Computed values

monoclinic Ge1 Ni1 Pt1 Si1 (space group Pm) | DFT (PBE) | unit cell dimension a: 5.489 Å | cell length b: 3.533 Å | c-axis lattice parameter: 6.006 Å | density ρ: 10.11 g/cc | average nearest-neighbor distance: 2.377 Å | ∠(a, c) of the conventional cell: 90.14 °